DFT results

Compound	Case	Functional	Remark	Result
clean (110) surface of tungsten	reaction Mo(MeCp)(CO)2(NO) → O* + C8H7MoNO2* (Mo(MeCp)(CO)2(NO) = dicarbonyl(methylcyclopentadienyl)(nitrosyl)molybdenum) at a full inhibitor layer of (dimethylamino)trimethylsilane (bound by SiMe3(NMe2) → SiC5H14N* + ½ H2; 2.0 per nm²), less one molecule per cell,, in-plane cell area 1.48 nm²	r2SCAN+rVV10	not checked against measurements	E(adsorbed products) − E(separated reactants) -8.36 eV
CH3CH2CH2* → CH3CH2CH* + H* on the Si-terminated (10-11) surface of hexagonal MoSi2	-	rev-vdW-DF2	not checked against measurements	surface reaction energy ΔE, each adsorbate in its own cell -0.10 eV